Computed values

Q: What does HSE give for O incorporated on the N sublattice (ON) in β-Si3N4 (nitrogen site having 3 silicon neighbours, mean distance 1.74 Å, excess of spin-up over spin-down worth 1 μB at charge -2 and 0 μB at charge -3, charge -2 relaxed to a metastable form) (remark: it has rearranged away from the named sites; one charge is never the lowest (negative U))?
A: The triple acceptor level (−2/−3) above Ev is 3.61 eV and the triple acceptor level (−2/−3) below Ec is 2.15 eV.

Task: estimate the r²SCAN result for an O atom (bonded to 2 Ga and 1 Zn; 3.66 Å from the defect) at interstitial H (charge -1; as a hydroxyl; nearest metals Zn at 2.3 Å, In at 2.4 Å, Zn at 2.4 Å, Zn at 2.5 Å and Zn at 2.8 Å) in amorphous InGaZnO4 (remark: not checked against measurements; a learned potential made the glass; it may ionize in a larger cell; metals trap two of the electrons, and in HSE06 such forms are almost never as stable as charge +1; includes a lasting rearrangement of the glass; without the cell's charged background, about 0.2 eV higher per unit of positive charge; with the core hole its sign may differ).
Answer: initial-state O 1s core-level binding energy shift relative to the O average in the defect-free film 0.46 eV and initial-state O 1s core-level shift (CLS) from the same atom's binding energy in the pristine structure 0.15 eV

Task: estimate the r²SCAN result for an O atom (bonded to 3 In and 1 Zn at 2.01 to 2.37 Å) in amorphous In-Zn oxide (In:Zn = 2:1) (defect-free, quenched sample 1) (remark: such values missed their lab check; a learned potential made the glass).
Answer: C_Q(¹⁷O) 1.66 MHz and η (EFG) 0.25

Task: estimate the ωB97M-V//r2SCAN+rVV10 result for S adatom on amorphous HfO2 with 6.7 OH/nm² (surface coverage 0.84 /nm²) (remark: not checked against measurements; one small patch, and a learned potential made the glass; a bond of the surface opens).
Answer: ΔE_ads (negative means binding) -2.05 eV

Q: What does r2SCAN + Landauer transport give for Ni at the symmetric Σ11 (113)[1-10] tilt GB in face-centered cubic Rh (occupying Rh lattice sites, 8.35 solutes per nm²) (remark: this method missed its lab check on pure metals' clean boundaries; what a magnetic solute adds depends strongly on the functional; the functionals differ on the solute's moment; may not be converged)?
A: The RA_doped − RA_clean is 0.141 fΩ m², the AR is 0.335 fΩ m², the mean electron reflectivity is 44.2 % and the areal Landauer conductance is 1.317 ×10¹⁵ S/m².

Q: What does a mean-field microkinetic model on optB88-vdW//rev-vdW-DF2 (worse than guessing on published processes) give for three-step thermal ALD of ruthenium on the Ru(0001) surface with a Ru(C6H6)(1,3-CHD)–HI–H2 pulse sequence (doses: 10 Pa for 2 s then 100 Pa for 10 s then 100 Pa for 10 s, with 5 s purges, chd: 1,3-cyclohexadiene) (remark: this model missed its lab check; the model has no sink for the precursor's carbon, so any that stays limits growth; self-limited growth, with solid C favoured; growth that counts as self-limited may still rise with the dose)?
A: The net areal density of Ru atoms added per cycle at 400 °C is 0.41 atoms/nm².

Task: estimate the r²SCAN result for an O atom (bonded to 4 Zn; 3.28 Å from the defect) at an O vacancy holding one H (charge +1; as H on metal; the missing O was bonded to 4 Zn; nearest metals Zn at 1.9 Å, Zn at 2.0 Å, Zn at 2.0 Å, Zn at 2.8 Å and Zn at 3.1 Å) in indium zinc oxide (amorphous, 1 In per 5 Zn) (remark: such values missed their lab check; a learned potential made the glass).
Answer: C_Q(¹⁷O) 1.83 MHz and η (EFG) 0.35

Q: What does ωB97X-D3(BJ) give for gaseous AcOMe (name: methyl acetate)?
A: The C-H bond distance is 1.091 Å, the shortest C–O bond length is 1.203 Å, the longest bonded C–O distance is 1.432 Å and the bond distance R(C-C) is 1.505 Å.

Task: estimate the HSE result for Fe incorporated on the Al sublattice (FeAl) in corundum (Al2O3) (charge +2, spin 3/2, about C3 symmetry, nucleus: Al with 6 O at 1.85 to 1.95 Å, 3.3 Å from the atom with the most spin, mean of 3 alike) (remark: the isotropic part lacks core polarization).
Answer: smallest-magnitude principal value of the ²⁷Al hyperfine tensor -0.01 MHz, intermediate-magnitude principal value of the ²⁷Al hyperfine tensor -0.19 MHz and largest-magnitude principal component of A(²⁷Al) 2.05 MHz

Task: estimate the HSE06 ΔSCF on r2SCAN geometries result for P on C's site next to a vacancy of C in 4H-SiC (P63mc) (4H polytype, charge +1, on the C site with 4 Si at 1.89 Å and the C site with 4 Si at 1.88 to 1.90 Å, atom: P with 4 Si at 2.15 to 2.25 Å, part of the defect) (remark: such values missed their lab check, which had only other elements).
Answer: P 2p XPS chemical shift vs. P on the Si site (q = +1) -3.00 eV

Q: What does ωB97M-V/C-PCM//B3LYP-D4 give for the hydrolytic cleavage of the Ge-Ge bond of GeH2(GeH3)-GeH3 in liquid water (cluster model for Ge) (model with 3 extra explicit waters, reacting directly in pure water without forming an adduct) (remark: this method missed its lab check; no saddle was found, so a constrained structure stands in for it)?
A: The Gibbs energy at 25 °C of transition state 1 (Ge–O formation with Ge–Ge scission) with respect to the infinitely separated reactants is 192.1 kJ mol⁻¹.

Task: estimate the r2SCAN ΔSCF on r2SCAN+rVV10 geometries result for a surface Si atom (bonded to 4 Ni and Si, and to Si of the adsorbate; 0.1 Å above the adsorbate-free surface's top heavy atom) beside reacted Si2Cl6 (split into Cl4Si2 (on Ni and Si) and 2 × Cl (on Si)) on clean NiSi(010) slab (Miller indices referred to the Pnma cell with b shortest) (at a coverage of 0.89/nm²) (remark: its lab check passed, but had no case like this; the thin slab distorts; the surface is metastable, as it has a lower form; other products may be lower).
Answer: Si 2p3/2 XPS peak position on a Fermi-referenced binding-energy scale calibrated with one measured line 98.97 eV, Si 2p3/2 BE shift from the substrate signal -0.59 eV, initial-state component of the Si 2p3/2 binding energy shift with respect to the substrate line -0.58 eV and Si 2p3/2 core-level shift from the substrate line (final-state part only) -0.01 eV

Task: estimate the ωB97M-V//r2SCAN+rVV10 with a CCSD(T) cluster correction result for the etch step (*Si)2SiF2 + HF(g) + H2O(g) → (*Si)SiF3 + *SiH + H2O(g) (HF breaking the Si-Si back bond, with H2O as the proton's relay; once the site has reacted with 1 HF) on Si(111) covered by 1 ML H (one per top Si atom) (1.15 nm² surface cell) (remark: not checked against measurements).
Answer: co-adsorption energy of both molecules before reaction (negative if bound) -0.66 eV, net reaction energy including product desorption, relative to the separated reactants -1.27 eV, energy of reaction from the isolated reactants to the adsorbed products, without desorption -1.48 eV and desorption energy of the volatile product 0.21 eV

Q: What does r2SCAN+rVV10 give for tetragonal (P42/nmc) ZrO2 with Y on 12.5% of the cation sites, Ge on 6.25% of the cation sites and compensating vacancies on 3.12% of the O sites (stress-free, one quasi-random Zr26Y4Ge2O62 cell)?
A: The average QTAIM atomic charge of Y is 2.25 e, the average QTAIM atomic charge of Zr is 2.69 e, the average QTAIM atomic charge of Ge is 2.50 e and the average QTAIM atomic charge of O is -1.36 e.

Q: What does r2SCAN+rVV10 on rescaled rev-vdW-DF2 geometries give for Al-doped Ir(111) (one substitutional dopant, site 2.2 Å below the surface) (remark: the same calculation in rev-vdW-DF2 missed its lab check on pure metals)?
A: The substitutional energy of Al at the Ir site (μ_Al and μ_Ir from the pure solids) is -2.06 eV and the solute segregation energy (zero at the corresponding site 4.4 Å deep, negative where this site is more stable) is -0.61 eV.

Task: estimate the HSE06-D3(BJ)//r2SCAN+rVV10 result for a neutral Sn atom on Si's site in H/Si(001)-(2×1) surface subjected to −3.0% in-plane biaxial strain (2.22 nm² supercell) (remark: its k-points omit Γ, so the gap may be too wide).
Answer: calculated gap of the thin slab with its surface states (with Sn in the third atomic layer (between the dimer rows)) 1.54 eV, highest occupied level of the slab (with Sn in the third atomic layer (between the dimer rows), relative to vacuum) -5.09 eV, lowest unoccupied level of the slab (with Sn in the third atomic layer (between the dimer rows), relative to vacuum) -3.55 eV, calculated gap of the thin slab with its surface states (with Sn in the third atomic layer (under a dimer row)) 1.54 eV, highest occupied level of the slab (with Sn in the third atomic layer (under a dimer row), relative to vacuum) -5.12 eV and lowest unoccupied level of the slab (with Sn in the third atomic layer (under a dimer row), relative to vacuum) -3.58 eV

Task: estimate the r2SCAN+rVV10 result for Pca2₁ Hf0.5Zr0.5O2 with 12.5% Sc on cation sites, compensated by vacancies on 3.12% of O sites ((001)-oriented film, ε = -2% (biaxial), one Hf14Zr14Sc4O62 special quasirandom structure, monodomain, x1 along the long cell axis, x3 along P referenced to fluorite) (remark: not checked against measurements; the polar phase is strongly distorted; functionals disagree widely).
Answer: out-of-plane d33,f of a substrate-clamped film 2.14 pm/V

Task: estimate the HSE06 on r2SCAN geometries result for a Ga atom (bonded to 4 O at 1.82 to 1.94 Å) in amorphous Ga2O3 (defect-free, quenched sample 1) (remark: such values missed their lab check; a learned potential made the glass).
Answer: ⁷¹Ga quadrupole coupling constant (C_Q) 16.6 MHz

Q: What does transition-state theory on optB88-vdW//r2SCAN+rVV10 give for the reaction O-H* + Ru(EtCp)(NC4H4) → O-Ru(EtCp)* + pyrrole (Ru(EtCp)(NC4H4) = (ethylcyclopentadienyl)(pyrrolyl)ruthenium) on amorphous TiO2 with 4.1 OH per nm² (1.46 nm² cell, gas at 10 Pa) (remark: r2SCAN+rVV10 missed its lab check on sticking probabilities; one patch of a glass that a learned potential made; with estimated vibrations)?
A: The log10 of the net turnover frequency in s⁻¹ at 150 °C, neglecting competing reactions is 2.3, the log10 of the net turnover frequency in s⁻¹ at 250 °C, neglecting competing reactions is 4.0, the log10 of the net turnover frequency in s⁻¹ at 350 °C, neglecting competing reactions is 4.1 and the log10 of the net turnover frequency in s⁻¹ at 450 °C, neglecting competing reactions is 3.9.

Q: What does HSE06 on r2SCAN geometries give for an O atom (bonded to 2 In and 1 Ga; to 2 In and 2 Ga without the defect; 2.89 Å from the defect) at interstitial H (charge +1; as a hydroxyl; nearest metals Ga at 2.4 Å, Ga at 2.5 Å, In at 2.7 Å, Ga at 2.8 Å and Ga at 3.0 Å) in indium gallium oxide (amorphous, 1 In per 5 Ga) (remark: such values missed their lab check; a learned potential made the glass)?
A: The C_Q(¹⁷O) is 4.19 MHz.

Q: What does ωB97X-D3(BJ) give for gaseous WCp(CO)2(NO)⁻ (doublet, anion of: dicarbonyl(cyclopentadienyl)(nitrosyl)tungsten)?
A: The Hirshfeld spin population per carbonyl ligand is 0.07 and the Hirshfeld spin population on the nitrosyl ligand is 0.86.

Q: What does r2SCAN + a Boltzmann size-effect model give for bcc Mg ((110) single crystal, transport along [1-11], fully diffuse surface scattering (p = 0)) (remark: not checked against measurements; the phonons aren't converged; the lattice has imaginary phonons at 295 K in one or more functionals)?
A: The line resistivity at 295 K (5 nm CD, aspect ratio 1) is 22.8 μΩ cm, the line resistivity at 295 K (10 nm CD, aspect ratio 1) is 14.5 μΩ cm and the line resistivity at 295 K (20 nm CD, aspect ratio 1) is 10.2 μΩ cm.

Task: estimate the ωB97M-V/SMD//B3LYP-D4 result for the third transition state in the aqueous cleavage of the Ga-Sb bond of Ga(OH)2(H2O)-SbH2 (a cluster model of GaSb) by H3PO4 (3 further explicit waters, etchant at 1 mol/L, a path on which the metal first binds the new group; at this point: Ga-Sb breaks).
Answer: Ga-Sb WBO (bond to leaving group) 0.34, IAO charge on the central Ga atom 1.26 e and IAO atomic charge on the departing Sb atom 0.47 e

Q: What does r2SCAN+rVV10 give for a parallel bilayer of MoSe2 sliding from AbA BcB to AbA CaC stacking (at -4% biaxial strain, sites lettered from the bottom, anions in capitals) (remark: not checked against measurements)?
A: The maximum interfacial shear stress between the sliding layers is 393 MPa, the monolayer C11^2D is 162.5 N/m and the monolayer C12^2D is 34.4 N/m.

Q: What does r2SCAN on r2SCAN+rVV10 geometries give for the 180° domain wall on (10-10) in wurtzite Al0.574Zn0.213Ti0.213N (the zigzag inversion boundary IDB*, one random arrangement of 216 sites) (remark: not checked against measurements)?
A: The γDW is 205 mJ/m².

Q: What does transition-state theory on r2SCAN+rVV10 give for the reaction O-Sn(NMe2)3* + OH → O-Sn(NMe2)2(NMeCH2)* + H2O (hydrogen abstraction by a radical; following O-H* + Sn(NMe2)4 → O-Sn(NMe2)3* + HNMe2; the grafted Sn is bonded to one O of the surface) on α-cristobalite SiO2(101) with 4.9 single silanols per nm² (1.63 nm² cell) (remark: not checked against measurements; depends on whether the radical takes a hydrogen bond; the products lie above the transition state; the surface has already gained unpaired spins)?
A: The base-10 logarithm of the rate constant (s⁻¹) at 100 °C, with the adsorbed state as the initial state is 4.2, the base-10 logarithm of the rate constant (s⁻¹) at 200 °C, with the adsorbed state as the initial state is 5.9, the base-10 logarithm of the rate constant (s⁻¹) at 300 °C, with the adsorbed state as the initial state is 7.0 and the base-10 logarithm of the rate constant (s⁻¹) at 400 °C, with the adsorbed state as the initial state is 7.8.

Q: What does r2SCAN+rVV10//rev-vdW-DF2 give for the dissociation step *CHCHCC → *CHCC + *CH on the (111) facet of Cu (remark: the same calculation in rev-vdW-DF2 missed its lab check)?
A: The barrier height from the adsorbed reactant to the transition state is 1.92 eV.

Task: estimate the r2SCAN + defect scattering theory result for a Li monovacancy (VLi) in Al3Li (Pm-3m, cubic) (remark: not checked against measurements).
Answer: dρ_0/dc (c → 0) 0.288 μΩ cm per at.%

Q: What does RPBE//rev-vdW-DF2 give for the reaction Al(iPr-amd)I* → Al(iPr-amd)* + I* on Al/Ni-terminated NiAl(110) (iPr-amd: N,N'-diisopropylacetamidinate) (remark: a bond is so stretched that an adsorbate may be little more than its pieces)?
A: The barrier height from the adsorbed reactant to the transition state is 0.22 eV.

Task: estimate the PBEsol + Boltzmann transport with a constant mean free path result for B33 ZrNi (Cmcm, orthorhombic) (r2SCAN-relaxed structure, a < c < b) (remark: not checked against measurements; the lattice has imaginary phonons at 295 K in one or more functionals).
Answer: three-axis average of the transverse orbital MR at a field-mean free path product of 100 T nm 1.1 %, three-axis average of the transverse orbital MR at a field-mean free path product of 1000 T nm 32 %, three-axis-averaged longitudinal orbital magnetoresistance at Bλ = 100 T·nm 0.56 % and three-axis-averaged longitudinal orbital magnetoresistance at Bλ = 1000 T·nm 14 %

Task: estimate the GGA-PBEsol result for CoSi2(331) surface (CaF2 type, unreconstructed, vicinal of (111), intact Si-Co-Si terrace layer, 2nd lowest-energy edge (PBEsol, midpoint μ), min. CN = 4 at Si, ΔN_Si = +1 per period vs. bulk + terraces) (remark: not checked against measurements).
Answer: surface energy σ (chemical potentials midway between the pure elements' limits) 2.29 J/m²

Q: What does r²SCAN give for tantalum and nitrogen co-doped monoclinic HfO2 (P21/c) with cation-site and anion-site dopant fractions of 12.5% and 6.25% respectively (unstressed, disorder represented by a single Hf28Ta4O60N4 quasirandom cell) (remark: not checked against measurements)?
A: The calculated band gap (counting any defect levels) is 3.68 eV.